First-principles data

| crystal | symmetry | method | elastic shear modulus [GPa] | Young's modulus of elasticity [GPa] |
|---|---|---|---|---|
| Nb1 Sn1 | P6_3/mmc, #194 | r2SCAN | 41 | 109 |
| P2 S6 Sb1 Tl1 | P2_1, #4 | r²SCAN+rVV10 | 11 | 28 |
| Ga1 S4 Sc6 | Cmcm, #63 | PBEsol | 48 | 124 |
| Co2 Ti5 Zn4 | I4/mmm, #139 | r2SCAN | 65 | 167 |
| Bi5 Hg2 In1 | Cm, #8 | r²SCAN+rVV10 | 8 | 22 |
| Ni4Au2Si7 | C2/m | r2SCAN | 73 | 192 |
| O8 Sr1 Te3 | P4_2/m, #84 | r2SCAN | 30 | 81 |
| Bi1 Mn1 Ni1 | F-43m, #216 | r2SCAN | 44 | 115 |